β-Ga2O3, -1.5% (010) biaxial strain; DFT (r2SCAN); longest distance from O to its first shell of neighbours 2.072 Å; strain normal to the (010) plane 0.943 %
triclinic Br3 I1 Nb2 O2 (space group P1), ε_[010] = +1%, uniaxial; r2SCAN+D3(BJ); longest distance from O to its first shell of neighbours 2.061 Å; mean transverse strain -0.268 %
perovskite LaLuO3; DFT (r2SCAN); longest distance from O to its first shell of neighbours 2.531 Å
orthorhombic magnesium vanadium oxide (Mg3V2O8) (space group Cmce), +0.5% (100) biaxial strain; DFT (r2SCAN); longest distance from O to its first shell of neighbours 1.796 Å; strain normal to the (100) plane -0.336 %
orthorhombic magnesium zinc oxide (Mg4ZnO5) (space group Immm), -3% (010) biaxial strain; DFT (r2SCAN); longest distance from O to its first shell of neighbours 2.155 Å; strain normal to the (010) plane 2.323 %
orthorhombic magnesium zinc oxide (Mg2ZnO3) (space group Immm); DFT (r2SCAN); longest distance from O to its first shell of neighbours 2.141 Å
orthorhombic barium aluminum oxide (BaAl2O4) (space group Ama2), +2% (001) biaxial strain; DFT (r2SCAN); longest distance from O to its first shell of neighbours 1.763 Å; strain normal to the (001) plane -1.591 %
Li2SnO3 (space group Cmmm), +2.4% uniaxial strain along [100]; hybrid DFT (HSE06); longest distance from O to its first shell of neighbours 2.126 Å; mean transverse strain -0.690 %
moganite (SiO2) (space group C2/c), +0.5% (010) biaxial strain; DFT (r2SCAN); longest distance from O to its first shell of neighbours 1.620 Å; strain normal to the (010) plane 0.057 %
orthorhombic calcium magnesium oxide (Ca2MgO3) (space group Immm); DFT (r2SCAN); longest distance from O to its first shell of neighbours 2.414 Å
triclinic yttrium scandium tungsten oxide (YSc5WO12) (space group P1), -1% (001) biaxial strain; DFT (r2SCAN); longest distance from O to its first shell of neighbours 2.305 Å; strain normal to the (001) plane 0.922 %
orthorhombic gallium oxide (GaO) (space group Imm2), ε_[010] = +1%, uniaxial; DFT (r2SCAN); longest distance from O to its first shell of neighbours 1.897 Å; mean transverse strain -0.190 %